{"formula": "LiC", "sg": "#71", "case": "point defect Mg_Li, 25% Mg-doped, under -1.5% (100) epitaxial strain", "xc": "PBE", "length of lattice vector a [angstrom]": 3.554, "b-axis length [angstrom]": 4.757, "lattice constant c [angstrom]": 5.286, "doped-site bond distance d_avg, averaged over the 2 nearest neighbours [angstrom]": 2.169, "relative variation of the volume per atom [%]": -3.128}
{"formula": "Ti2Nb2CN3", "sg": "I4/mmm", "case": "P substituting for N (next to 2 Nb and 4 Ti), 1 in 12", "xc": "LAK", "DOS within ~0.4 eV of EF [states/eV per atom]": 0.408}
{"formula": "W2Se3S", "sg": "#8", "case": "freestanding sheet, layer count 2", "xc": "r²SCAN+D3(BJ)", "cleaving energy [J m-2]": 0.46}
{"formula": "InGaO3", "sg": "Cm", "xc": "MACE-MPA-0 (machine-learned potential)", "ΔHf [eV/atom]": -1.78}
{"formula": "monoclinic ZrO2", "sg": "#14", "case": "(100) surface plane, thickness t = 10.1 Å", "measured": "ZrO2 (monoclinic, P21/c): mean surface energy = 3.4 J/m² (surface enthalpy, anhydrous surface, averaged over facets, calorimetry on nanoparticles)", "xc": "PBEsol", "E_surf [J m-2]": 1.60}
{"formula": "MgPbS2", "sg": "#59", "case": "(010) surface plane, thickness t = 11.4 Å", "xc": "PBE", "remark": "doubtful: it includes the strain energy of another functional's geometry", "E_surf [J m-2]": 0.18}
{"formula": "InGa3N4", "sg": "#156", "case": "point defect Cd_Ga (site 1 of 3), 1-in-12 replacement", "xc": "vdW-DF-cx", "remark": "doubtful: it includes the strain energy of another functional's geometry", "energy of substitution [eV]": 3.28}
{"formula": "Ta2Nb3N5", "sg": "C2", "case": "As substituting for N (site 1 of 3), 20% As", "xc": "r2SCAN", "length of lattice vector a [angstrom]": 10.92, "b-axis length [angstrom]": 5.349, "lattice constant c [angstrom]": 4.303, "doped-site bond distance d_avg, averaged over the 6 nearest neighbours [angstrom]": 2.436, "relative variation of the volume per atom [%]": 13.11}
{"formula": "MoIrCuAl6", "sg": "#107", "case": "(100) surface plane, thickness t = 8.0 Å", "xc": "r2SCAN", "workfunction [eV]": 4.40}
{"formula": "GeSi7", "sg": "#1", "case": "point defect P_Si (site 3 of 7), 1-in-28 replacement", "xc": "PBEsol", "length of lattice vector a [angstrom]": 3.848, "b-axis length [angstrom]": 6.670, "lattice constant c [angstrom]": 6.705, "doped-site bond distance d_avg, averaged over the 4 nearest neighbours [angstrom]": 2.333, "relative variation of the volume per atom [%]": -0.859}
{"formula": "Hf3Si3P8", "sg": "C2", "case": "neutral Hf-on-Si antisite (6-fold site), 28-atom cell, from the pure elements", "xc": "rev-vdW-DF2", "remark": "doubtful: it includes the strain energy of another functional's geometry", "formation energy E_f [eV]": -2.31}
{"formula": "BaPtSi3", "sg": "I4mm", "case": "Sr substituting for Ba, 1 in 5", "xc": "PBEsol", "energy of substitution [eV]": -0.11}
{"formula": "Cu3NbSe3S", "sg": "#160", "case": "point defect Va_Nb^{0}, 32-atom supercell, referenced to the pure elements", "xc": "PBE", "formation energy E_f [eV]": 5.27}
{"formula": "GaInAsBi", "sg": "#160", "xc": "PET-MAD-S 1.6 (machine-learned potential)", "atomic volume [Å³/atom]": 30.2}
{"formula": "TiSiN2O", "sg": "#8", "xc": "PBEsol", "theoretical bandgap energy [eV]": 2.03}
{"formula": "Fe", "sg": "#225", "case": "(111) surface plane, thickness t = 5.9 Å", "measured": "Fe (bcc, Im-3m): mean surface energy = 2.1 J/m²", "xc": "PBEsol", "remark": "doubtful", "E_surf [J m-2]": 3.05}
{"formula": "Nb", "case": "(111) surface plane, thickness t = 7.5 Å", "measured": "Nb (Im-3m): mean surface energy = 2.1 J/m² (high temperature, near melting point)", "xc": "PBEsol", "remark": "doubtful: it includes the strain energy of another functional's geometry", "E_surf [J m-2]": 2.65}
{"formula": "MnHg2S3", "sg": "#119", "case": "point defect Tl_Hg, 1-in-8 replacement", "xc": "PBE+U", "remark": "doubtful", "total spin magnetic moment of the cell [μ_B]": 0.036, "maximum spin magnetic moment on a single atom [μ_B]": 4.427}
{"formula": "LiMgPtSn", "sg": "#216", "xc": "r2SCAN", "DOS within ~0.4 eV of EF [states/eV per atom]": 0.245}
{"formula": "InBP2", "sg": "R3m", "case": "(11-20) surface, 3.6 Å film", "xc": "PBEsol", "E_surf [J m-2]": 0.25}
{"formula": "SiGe", "sg": "#51", "xc": "vdW-DF2", "remark": "doubtful: it includes the strain energy of another functional's geometry", "ΔHf [eV/atom]": 0.07}
{"formula": "Hf3ZrS5Se3", "sg": "#6", "case": "freestanding sheet, 1L", "xc": "r²SCAN+D3(BJ)", "hole effective mass (harmonic mean over directions) [m_0]": 0.225}
{"formula": "hexagonal FeTe", "case": "(11-20) surface plane, thickness t = 8.0 Å", "xc": "PBEsol", "remark": "doubtful", "magnetization M [μB per atom]": 1.00}
{"formula": "WGe2", "sg": "#139", "case": "(100) surface plane, thickness t = 8.3 Å", "xc": "r2SCAN", "DOS within ~0.2 eV of EF [states/eV per atom]": 0.493}